Calculated properties

WC run on triclinic ordered BeSi0.5Ge0.5P1.5Sb0.5 (P1) (remark: doubtful: it includes the strain energy of another functional's geometry) finished: alloy formation enthalpy from the C2 parent compounds Be2Ge2P3Sb and Be2Si2P3Sb = 0.345 meV per atom